Simulation summary

Q: What does LAK with a full core hole on r²SCAN geometries give for an O atom (of a hydroxyl; neighbours Zn at 2.09 Å (which has 4 O), In at 2.28 Å (6 O), In at 2.52 Å (6 O); H at 0.977 Å; 0.98 Å from the defect) at interstitial H (charge +1; as a hydroxyl; nearest metals Zn at 2.4 Å, Zn at 2.6 Å, In at 2.7 Å, Ga at 3.0 Å and In at 3.0 Å) in amorphous InGaZnO$_4$ quenched at 270 K/ps (spectral broadening 1 eV, measured ZnO peak used as the energy calibration standard) (remark: not checked against measurements; a learned potential made the glass; includes a lasting rearrangement of the glass)?
A: The peak absorption cross section at the oxygen K edge (1st peak out of 3) is 1.04 Mb, the X-ray absorption cross-section σ at the 2nd of 3 O K-edge peaks is 1.09 Mb and the O K-edge XANES peak cross-section (peak 3 of 3) is 0.41 Mb.